Simulation summary

| crystal | space group | system | method | remark | result |
|---|---|---|---|---|---|
| S3SeZn4 | P-43m, no. 215 | As substitutional on Se, ordered alloy | r²SCAN with HSE06 band edges + a polaron self-interaction correction | may be too deep; the host's gap may be too narrow; this method missed its lab check | ε(0/-1) − Ev 1.04 eV; Ec − ε(0/-1) 1.99 eV |
| gas-phase reaction B(OMe)3 + H2O → B(OH)(OMe)2 + MeOH | - | - | CCSD(T)//PBE0-D3(BJ) | not checked against measurements | enthalpy of reaction at 298 K 7.3 kJ mol⁻¹ |
| formation of I* and Si* from SiI* on Si-terminated TiSi2(111) (Strukturbericht C54) | - | - | harmonic transition-state theory on optB88-vdW//rev-vdW-DF2 | the same calculation in rev-vdW-DF2 missed its lab check on barriers; the surface itself rearranges; the saddle is mainly another motion than the bond's breaking | log10 kb (s⁻¹ per site, unit coverages) at 300 °C 7.1 |
| CHOH adsorbed on TiN(100) exposing both N and Ti atoms | - | - | optB88-vdW//rev-vdW-DF2 | the same calculation in rev-vdW-DF2 missed its lab check | formation energy referenced to gas-phase CH4, H2O and H2 2.05 eV |
| non-crystalline In-Ga oxide of metal composition In:Ga = 2:1 | - | O atom (bonded to 4 In; 2.59 Å from the defect) at interstitial H (charge -1; as H on metal; nearest metals In at 1.9 Å, In at 1.9 Å, Ga at 2.5 Å, Ga at 2.6 Å and In at 3.2 Å) | LAK on r²SCAN geometries | such values missed their lab check; a learned potential made the glass; usually not the lowest form at this charge; includes a lasting rearrangement of the glass | NQCC C_Q for ¹⁷O -1.96 MHz |
| the reaction Mo(CO)3* → Mo(CO)2* + CO* on Mo(110) | - | - | optB88-vdW//rev-vdW-DF2 | the same calculation in rev-vdW-DF2 missed its lab check | Ea from the adsorbed reactant 0.38 eV |
| self-trapped holes (a peroxide at charge +2) in amorphous InGaZnO4 of low density (5.53 g/cm³) | - | on atoms within a few Å of an O site at the top of the valence band, originally bonded to Ga at 1.83 Å, Zn at 1.90 Å, Zn at 1.91 Å | DD-PBE0 | a learned potential made the glass; not checked against measurements, and a related check on crystals missed; one site in one model | Ec − ε(+2/0) 2.52 eV; ε(+2/0) − Ev 1.26 eV |
| cyclo[CH2CH2CHCHCH] adsorbed on Ni-terminated δ-Ni2Si(100) (axes b < a < c) | - | - | RPBE//rev-vdW-DF2 | the same calculation in rev-vdW-DF2 missed its lab check | ΔE_form (ref. CH4(g) and H2(g)) 5.57 eV |
| α-Al2O3 | R-3c, no. 167 | interstitial As | DD-RSH-CAM | a lower state may be missing; the guest may have taken a host atom's site; this method missed its lab check | highest stable charge state 5 e; lowest thermodynamically stable charge state -3 e |
| ferroelectric orthorhombic HfO2 | - | interstitial W | r²SCAN with HSE06 band edges | a lower state may be missing; spin-orbit coupling matters here, and is left out; less sure for a partly filled d or f shell; an unsure finite-size correction; a charge may not be stable; the host's gap may be too narrow | ε(+4/+3) − Ev 2.56 eV; Ec − ε(+4/+3) 3.52 eV |
| O2 as a molecular interstitial in an amorphous oxide with cation composition In:Zn = 5:1 | - | site: beside a void, form at q = 0: triplet O2, metal bonds: none on either O | HSE06 (relaxed in HSE06) | a learned potential made the glass; not checked against measurements, and a related check on crystals missed; one site in one model | Ec − ε(0/-2) 0.09 eV; Ec − ε(0/-1) 0.16 eV; Ec − ε(-1/-2) 0.02 eV |
| gas-phase dissociative electron attachment e⁻ + Ru(CO)2(PMe3) → Ru(CO)(PMe3)⁻ + CO | - | - | ωB97M-V//ωB97X-D3(BJ) | not checked against measurements | reaction threshold energy from thermochemistry at 0 K 1.35 eV |
| amorphous SiO2 with 4.1 OH/nm² | - | cell's unreacted O-H bonds (4, held in place) around the step O-H* + Si2Cl6 → O-Si(SiCl3)Cl2* + HCl (SiCl3 = trichlorosilyl), 1.5 nm² supercell | PBEsol Born charges | not checked against measurements; one small patch, and a learned potential made the glass; the product may have lower forms; rough, from few k-points | total integrated IR intensity of their stretching bands after the step (out-of-plane polarization) 39 km/mol |
| gas-phase reaction RhCp(CO)(SMe2) → RhCp(SMe2) + CO | - | - | a collision-limit estimate on ωB97M-V//PBE0-D3(BJ) | not checked against measurements; unsure, as CCSD(T) disagrees; a ground state's spin is unsure | maximum possible log10 k∞ at 200 °C, k∞ in s⁻¹ -3.9; maximum possible log10 k∞ at 300 °C, k∞ in s⁻¹ 0.1; maximum possible log10 k∞ at 400 °C, k∞ in s⁻¹ 3.0 |
| gas-phase oxidative addition MoCp(CO)(NO) + Si2H6 → Mo(SiH3)2Cp(CO)(NO) | - | - | r²SCAN-D4//ωB97X-D3(BJ) (ωB97X-V for some structures) | the same calculation in ωB97M-V missed its lab check on transition metals' reaction enthalpies | ΔH_rxn at 298 K -181.5 kJ mol⁻¹ |
| amorphous In-Ga-Zn oxide (In:Ga:Zn = 1:1:2) | - | Ga atom (bonded to 4 O; 2.93 Å from the defect) at an O vacancy (charge 0; the missing O was bonded to 1 In, 1 Ga and 2 Zn; nearest metals Zn at 1.6 Å, Zn at 1.7 Å, In at 2.1 Å, Ga at 2.9 Å and Ga at 3.7 Å) | HSE06 on r²SCAN geometries | such values missed their lab check; a learned potential made the glass; includes a lasting rearrangement of the glass | ⁷¹Ga quadrupolar coupling constant C_Q 33.3 MHz |
| the gas-phase dissociative electron attachment e⁻ + ScCl2(NHMe) → ScCl2⁻ + NHMe | - | - | CCSD(T)//ωB97X-D3(BJ) | not checked against measurements; spin-contaminated | reaction threshold energy from thermochemistry at 0 K 2.73 eV |
| Ru(10-10) with one Ru atom 4.6 Å below the surface replaced by Pt | - | - | rev-vdW-DF2 | this method missed its lab check on pure metals | substitution energy E_sub (Pt on the Ru site, elemental solid reference states) -0.06 eV |
| amorphous In-Ga-Zn-O (In:Ga:Zn = 2:2:1) | - | O atom (bonded to 2 In and 1 Ga; 3.27 Å from the defect) at interstitial H (charge +1; as a hydroxyl; nearest metals Zn at 2.5 Å, Zn at 2.6 Å, Ga at 2.7 Å, In at 2.7 Å and In at 2.9 Å) | r²SCAN | such values missed their lab check; a learned potential made the glass | NQCC C_Q for ¹⁷O 4.04 MHz; EFG asymmetry parameter η 0.68 |
| non-crystalline In-Ga oxide of metal composition In:Ga = 1:2 | - | O atom (bonded to 2 Ga; to 1 In and 2 Ga without the defect; 1.75 Å from the defect) at interstitial H (charge -1; as a hydroxyl; nearest metals In at 2.6 Å, In at 2.8 Å, Ga at 2.9 Å, Ga at 3.0 Å and Ga at 3.4 Å) | r²SCAN | not checked against measurements; a learned potential made the glass; metals trap two of the electrons, and in HSE06 such forms are almost never as stable as charge +1; without the cell's charged background, about 0.2 eV higher per unit of positive charge; with the core hole its sign may differ | initial-state oxygen 1s core-electron binding energy minus its mean value in the film without defects -0.70 eV; initial-state O 1s core-level binding energy shift relative to the same atom in the defect-free structure -0.55 eV |
| silicon (001)-2x1 passivated with hydrogen except at the sites involved | - | reaction SnH3* + H* → SnH2* + H2(g) (elimination from an adsorbed fragment; the group's H leaves with the other site's H) at the two atoms of one dimer (Ge-SnH3 and Ge-H), 2.36 nm² surface cell | r²SCAN+rVV10 | its k-points omit Γ, so the gap may be too wide; the path's product lies well above the lowest | E_HOMO (slab, vs. vacuum, after reaction, any gas product removed) -5.01 eV; E_LUMO − E_vac of the slab after reaction, with any gaseous byproduct removed -4.28 eV |
| thermal ALD of TiAl on Al-terminated γ-TiAl(110) from Ti(N(CH3)2)3Cp, then Al(CH3)3, then H2 | - | doses: 10 Pa for 2 s then 100 Pa for 10 s then 100 Pa for 10 s, with 5 s purges | a mean-field microkinetic model on r²SCAN+rVV10//rev-vdW-DF2 (worse than guessing on published processes) | this model missed its lab check; the model has no sink for the precursor's carbon, so any that stays limits growth; the slab's lower magnetic state isn't used; no growth of TiAl, with solid C favoured; that may be false, as this functional puts deposition too far uphill; not yet steady | net Al growth per cycle at 300 °C 0.095 atoms/nm²; net Ti growth per cycle at 300 °C 0.00 atoms/nm² |
| Al/W co-substituted Pca2₁ Hf0.5Zr0.5O2 (Al on 12.5% of cation sites, W on 6.25% of cation sites) | - | stress-free, one Hf13Zr13Al4W2O64 SQS, monodomain, 1 = long axis, 3 = polarization direction with fluorite as the nonpolar reference | r²SCAN+rVV10 | not checked against measurements | e33 piezoelectric coefficient -2.22 C m⁻²; e31 piezoelectric coefficient -3.36 C m⁻²; e32 piezoelectric coefficient -2.26 C m⁻²; e15 piezoelectric coefficient -0.64 C m⁻²; e24 piezoelectric coefficient 0.63 C m⁻² |
| Sn_Al at the Σ5 (310)[001] STGB of CsCl-type NiAl | - | A = 0.78 nm² per solute | r²SCAN | not checked against measurements; the host has moments that may be an artifact | change in Griffith work of interfacial separation per solute atom (Rice-Wang, negative if embrittling), solute at the energetically preferred site on either fracture surface -0.93 eV; ΔW_sep (solute at its lowest-energy fracture-surface site) -0.19 J/m^2; E_seg^FS (substitutional in bulk NiAl → lowest-energy site on either fracture surface, negative = bound) -1.82 eV |